Computed values

Within LDA, Cr₄CN₃ [Cmmm] (remark: not the ground state; doubtful: it includes the strain energy of another functional's geometry) is found to have a heat of formation of -0.45 eV atom⁻¹. La2Pt4AlGeSi2 [P4mm] (1 + 1 superlattice) was studied in MACE-MPA-0 (machine-learned potential), where its heat of formation equals -1.09 eV atom⁻¹. CoMn intermetallic [P6̄m2] was studied in PBEsol, where its crystallographic density D_x equals 9.350 g/cm^3, its average nearest-neighbor distance equals 2.411 Å, its lattice parameter a equals 2.444 Å, its c-axis length equals 3.911 Å and its mean interatomic distance between manganese and its 12 nearest neighbouring atoms equals 2.427 Å. Within PBE, Hg₂Cd₂K₃CsSb₄ [P2/m] (2/2 SL) is found to have a mean interatomic distance between mercury and its 3 nearest neighbouring atoms of 2.835 Å and a mean interatomic distance between cadmium and its 3 nearest neighbouring atoms of 2.834 Å. Within PBEsol, Ba₂F₂BrCl [P2₁/m] (2/2 SL) is found to have a mean interatomic distance between chlorine and its 9 nearest neighbouring atoms of 3.305 Å and a mean interatomic distance between bromine and its 9 nearest neighbouring atoms of 3.358 Å. GaAlIn₂Sb₂As₂ [Pm] (1/1 SL) was studied in optB88-vdW, where its calculated band gap E_g equals 0.00 eV. A 2D slab of indium monotelluride (two monolayers stacked with a 180° twist, tellurium above tellurium) was studied in PBE+D3(BJ), where its interlayer binding energy of the bilayer equals 0.176 J/m². Within PBE, WAs [P63mc] is found to have a calculated band gap E_g of 0.00 eV.